Calculated properties

PuSnCl5 in P21/m | r²SCAN+rVV10 | mean electron effective mass 13.00 electron masses
AlPt5Mg4 in P4/mmm | r2SCAN | interband ε2 (0.5 eV) 100 | interband ε2 (0.75 eV) 42 | interband ε2 (1 eV) 23 | interband ε2 (1.25 eV) 21 | interband ε2 (1.5 eV) 19 | interband ε2 (2 eV) 15
ZnRu5Sc2B2 in P4/mbm | r2SCAN | mean Bader charge (Sc) 1.59 e | mean Bader charge (Ru) -0.52 e | mean Bader charge (Zn) 0.08 e | mean Bader charge (B) -0.33 e
Rb3Tl3PuBr8 in R-3m | r²SCAN+U | electrons per atom (filled shells, Rb 4p) 6.0 | band centre from the valence band top (filled shells, Rb 4p) -13.12 eV | electrons per atom (filled shells, Tl 6s) 1.9 | band centre from the valence band top (filled shells, Tl 6s) -6.86 eV | electrons per atom (filled shells, Tl 6p) 0.7 | electrons per atom (filled shells, Pu 6d) 1.0
Ga3Ir4TiLa2 in P-4m2 | r2SCAN | bulk modulus 141 GPa
trirutile-type Fe2LiF6 | r²SCAN+U | formation energy -2.72 eV per atom
CdLiNaTe2 in P3m1 | r²SCAN+rVV10 | quadrupole coupling size (Li) 0.078 MHz | highest NQR line (Li) 0.039 MHz | field gradient Vzz (Cd) -4.22 ×10²¹ V/m² | field gradient's asymmetry (Cd) 0.00
SrCu2AgSb2 in P-3m1 | r2SCAN | states at the Fermi level 0.48 per eV per atom